Simulation summary

At the HSE06 level, Na$_{\mathrm{i}}$ migration in strontium titanate (tetragonal, charge state +1) (remark: this method missed its lab check) shows a migration energy barrier for 3D percolation of 0.95 eV.
According to RPA+ on HSE06's orbitals, Cu$_{\mathrm{i}}$ migration in lithium tantalate (rhombohedral, charge state +1) (remark: this method missed its lab check) has a barrier height for (0 0 1) in-plane migration of 0.87 eV.
According to r²SCAN, Ca migration by the interstitial mechanism in GeO2 (P3121) (α-quartz, charge +2) has an E$_{m}$ along [0 0 1] of 0.34 eV and an upper-bound estimate of the three-dimensional migration energy barrier of 1.76 eV.
According to HSE06, H$_{\mathrm{i}}$ migration in hexagonal tungsten disulfide (#194) (bulk 2H, charge state +1) has a migration energy for two-dimensional diffusion in the (0 0 1) plane of 0.29 eV.